According to HSE06 on r2SCAN geometries, an O atom (bonded to 3 In; 3.35 Å from the defect) at interstitial H (charge -1; as a hydroxyl; nearest metals Zn at 2.5 Å, In at 2.7 Å, In at 2.7 Å, Ga at 2.9 Å and Ga at 3.6 Å) in amorphous InGaZnO4 of low density (4.75 g/cm³) (remark: such values missed their lab check; a learned potential made the glass; it may ionize in a larger cell; metals trap two of the electrons, and in HSE06 such forms are almost never as stable as charge +1) has a ¹⁷O quadrupolar coupling constant C_Q of 5.94 MHz.